In2MnZnF6 [No. 225], cadmium dopant on a zinc site, 1 out of 4
functional: r2SCAN+rVV10
net spin moment of the cell: 20 μB
largest spin moment on one atom: 4.403 μB

ordered GaTe0.5S0.5 [No. 186], sheet, layer count 2
functional: rSCAN
calculated smallest direct gap: 0.806 eV

PtPd3Cu3 [No. 148]
functional: r²SCAN
volume: 14 Å³ per atom

AgCuGa4 [No. 123]
functional: HSE12
density of states within about 0.4 eV of the Fermi level: 0.237 states/eV per atom